Computed values

compound, symmetry, case, theory, average DOS within approximately ±0.4 eV of the Fermi level [states/eV per atom]
Ba3Ag8, Immm, "Pd substituting for Ag (site 3 of 4), 12.5% Pd", HSE06, 0.320